First-principles data

Compound  Symmetry  Case  Functional  Remark  Result
Mo9Si  #12  -  r2SCAN meta-GGA  -  formation energy -0.04 eV per atom
MoTcP2  #194  -  r2SCAN meta-GGA  -  density 7.47 g/cm³; energy above competing phases 55 meV/atom; cohesive energy 5.28 eV/atom; states at Fermi level 0.49 per eV per atom
Ti2C  #134  spin polarization neglected  r2SCAN meta-GGA  -  volume 13.7 Å³ per atom
Cu20Fe2O13  #5  -  HSE06 hybrid DFT  -  calculated band gap 2.02 eV
CsRbKAuPb3Sn  #11  -  r2SCAN+rVV10  -  density 6.35 g/cm³; energy above competing phases -4 meV/atom; cohesive energy 2.75 eV/atom
TiTa2AgZnSn2Ge  Pm  -  r2SCAN meta-GGA  the magnetic order is undecided  net magnetic moment 0.00 μB per atom
InGaS3  #36  -  G0W0 from r2SCAN, before the exciton  -  calculated band gap by G0W0, before the exciton 3.02 eV
Fe2Ga2Ge3  #21  -  r2SCAN meta-GGA  -  volume 17.9 Å³ per atom
Y2ZnS4  #62  -  r2SCAN meta-GGA  -  net magnetic moment 0.00 μB per atom
Li2MgCdHfO5  #1  -  r2SCAN meta-GGA  -  net magnetic moment 0.00 μB per atom
MgSiSb2  #122  -  HSEsol  -  calculated least direct gap 1.37 eV; calculated band gap with spin-orbit coupling 1.22 eV; density 4.18 g/cm³; energy above competing phases 102 meV/atom
Li2CoO2  #73  ion: Li, by: vacancy, directions: 1  a search for hops corrected in HSE06 (with a learned potential, which alone relaxed some or all structures)  -  migration barrier for Li by vacancies along the easiest path, by HSE06 0.41 eV